Computed values

formula, symmetry, functional, net magnetic moment μ [μB per atom]
Sc3C2Br, P-3m1, DFT-r2SCAN, 0.00